Calculated properties

Crystal; Symmetry; Case; Method; Surface energy σ [J/m²]
MgSn; Pmmn; (100) surface, 8.9 Å film; DFT-LDA; 0.70